Simulation summary

## Ta2Ge [I4/mmm], in the Ta2Sn lattice
HSE results
calculated bandgap energy: 0.00 eV
expt.: unstrained Ta2Ge (phase not stated): band gap 0 eV (a metal, no gap)

## TiAl3Co4 [Im-3m]
MS2 results
remark: doubtful: it includes the strain energy of another functional's geometry
ΔE_f: -0.63 eV per atom

## CuSiAsS [R3m]
r²SCAN results
calculated direct gap E_g,dir: 0.623 eV

## Ga4Te3SSe2 [Cm]
WC results
calculated bandgap energy: 0.61 eV

## HfNbMo2 [P4/mmm]
HSE results
calculated bandgap energy: 0.00 eV

## PbSbO2F [P21/m]
TASK results
calculated direct gap E_g,dir: 4.047 eV

## MgZnO2 [P-3m1], ε = +1% along [0001], all other strain components zero
HSE06+BSE results
index of refraction n at a wavelength of 589 nm accounting for electron-hole attraction: 1.965

## Ti2ZnGa [P4/mmm]
GGA-PBEsol results
cell volume per atom: 14.9 Å³ per atom

## BaSnWO6 [P312]
CHGNet 0.3.0+D3(BJ) (machine-learned potential) results
cell volume per atom: 15.9 Å³ per atom

## RbIF [I4/mmm]
HSE results
calculated direct gap E_g,dir: 2.744 eV

## K2NaInF6 [Fm-3m]
LDA+SOC results
ΔE_f: -2.91 eV per atom

## Fe4Ni5 [I4/mmm]
GGA-PBEsol results
remark: without LO-TO splitting
top zone-centre optical mode: 284 cm⁻¹